Calculated properties

When the band of the twist of SiH2 bonded to I and O (one mode per cell) at the reacting site after the step O-H* + SiH2I2 → O-SiH2I* + HI on amorphous SiO2 with 4.1 OH per nm² (1.5 nm² cell) is calculated with rev-vdW-DF2 (remark: not checked against measurements; one small patch, and a learned potential made the glass; the product may have lower forms), the IR intensity per cell with the field normal to the surface is 15 km/mol. We ran HSE06-D3(BJ) on the band of the bend of OH bonded to two Al (the 4th highest in wavenumber of 4 such; one mode per cell) at the reacting site before the step O-H* + SiMe3Cl → O-SiMe3* + HCl on hydroxylated α-Al2O3(0001), with 15.3 bridging OH per nm² (1.4 nm² cell) (remark: such values missed their lab check in r2SCAN+rVV10; less sure, as it couples to atoms that were held) and found that its harm. freq. is 774 cm-1. We ran r2SCAN on the vacancy-type Frank partial dislocation in GaAs in F-43m, no. 216 (Burgers vector 1/3⟨111⟩, line along ⟨110⟩, fault plane (111), core structure: 5/7 ring, with every atom fourfold, dipole array with cores 17 Å apart) (remark: not checked against measurements; the cell has little or no gap, so it may not be converged) and found that its min. bond angle (As core) is 83 deg and its maximum bond angle at the As core is 139 deg. When low-density a-InGaZnO4 (5.53 g/cm³) with interstitial Cl (charge -1, as a chloride ion, with Cl bonded to Zn at 2.32 Å) is calculated with r2SCAN (remark: a learned potential made the glass), the wavenumber of the highest harmonic normal mode of the defect in a frozen host is 223 cm-1 and the Bader partial charge on that chlorine is -0.70 e. When I⁺ production in the gas phase through e⁻ + HI → I⁺ + H + 2e⁻ is calculated with PBE0-D3(BJ)//ωB97X-D3(BJ) (remark: not checked against measurements), the thermochemical threshold Eth(0 K) is 13.30 eV. When a Si atom (in SiH3; bonded to 3 H, and to O of the surface) of reacted SiH4 (split into SiH3 (on Hf and O) and H (on Hf)) on bare, unpassivated (001) surface of the monoclinic polymorph of HfO2 (coverage = 0.95/nm2) is calculated with r2SCAN ΔSCF on r2SCAN+rVV10 geometries (remark: its lab check passed, but had no case like this; the surface is metastable, as it has a lower form; other products may be lower), the Si 2p3/2 XPS peak position on a binding-energy scale zeroed at the adsorbate-free surface's vacuum level and calibrated with one measured line is 107.55 eV. We ran PBEsol ΔSCF on r2SCAN+rVV10 geometries on a P atom (bonded to 3 Ru of the surface) of reacted PH3 (split into P (on Ru) and 3 × H (on Ru)) on pristine ruthenium (0001) substrate (coverage = 0.99/nm2) (remark: its lab check passed, but had no case like this; other products may be lower) and found that its EB(P 2p3/2) (EF = 0, calibrated to one experimental line) is 128.40 eV. We ran HSE06 on the (C_Si + N_i) complex in Si-I (charge 0, spin 1/2, about C1 symmetry, nucleus: Si with 4 Si at 2.32 to 2.41 Å, 2.37 Å from the atom with the most spin) (remark: the isotropic part lacks core polarization) and found that its smallest-magnitude principal value of the ²⁹Si hyperfine tensor is -41.0 MHz, its ²⁹Si hyperfine parameter A2 (principal values ordered by magnitude) is -42.5 MHz and its silicon-29 hyperfine interaction along the principal axis of strongest coupling is -51.5 MHz. When the reactant complex of the gas-phase reaction CH3C(O)OH + SiF(OSiH3)3 → HF + Si(OSiH3)3(OC(O)(CH3)) (singlet; second reactant: a molecular model of a fluoride; surface modeled: silica) is calculated with ωB97X-D3(BJ), the r_Si–O (bond formed during the reaction) is 3.14 Å and the silicon-oxygen bond order from Mayer analysis for the bond that the reaction forms is 0.04. We ran r2SCAN-D4//ωB97X-D3(BJ) on the gas-phase dissociative electron attachment e⁻ + Se(OH)(OMe) → Se(OMe) + OH⁻ (remark: not checked against measurements) and found that its thermochemical threshold Eth(0 K) is 1.17 eV. We ran r2SCAN on fcc Cu asymmetric 52.2° Σ75 GB (3 -4 0)/(2 -11 10) with F segregation (lowest-energy configuration found, 4.17 solute atoms/nm²) (remark: the solute changed the boundary's structure) and found that its shortest fluorine-copper distance is 2.01 Å, its mean Bader charge on solute F is -0.76 e and its mean Voronoi volume of the fluorine solutes is 11.4 Å³.